Calculated properties

With PBEsol on r2SCAN geometries, we obtain for Ta hopping between interstitial positions in B$_2$Hf [P6/mmm, No. 191] (remark: not checked against measurements) an energy of the true interstitial above the lowest form, where it takes a host atom's site of 0.17 eV.
With RPBE on r2SCAN geometries, we obtain for Ta hopping between interstitial positions in NV$_2$ [P$\bar{3}$1m, No. 162] (remark: not checked against measurements) an energy of the true interstitial above the lowest form, where it takes a host atom's site of 1.08 eV.
Calculations on W migration by the interstitial mechanism in NbB2 [P6/mmm] with PBEsol on r2SCAN geometries (remark: not checked against measurements) yield an energy of the true interstitial above the lowest form, where it takes a host atom's site of 1.28 eV.